compound & system & theory & remark & smallest-magnitude principal value of the ¹⁰³Rh hyperfine tensor [MHz] & principal component of the ¹⁰³Rh A tensor intermediate in absolute value [MHz] & largest-magnitude principal value of the ¹⁰³Rh hyperfine tensor [MHz] & core-polarisation contribution to the isotropic ¹⁰³Rh hyperfine constant [MHz] \\
\hline
sapphire (Al₂O₃) & substitutional rhodium on the aluminum site (RhAl), charge -2, spin 1, about C3 symmetry, nucleus: Rh with 6 O at 2.13 to 2.27 Å, part of the defect and with the most spin & hybrid DFT (HSE06) & transition-metal guests' couplings missed their lab check; the orbital term is left out, and may be large & 66.5 & 66.5 & 71.0 & 16.0 \\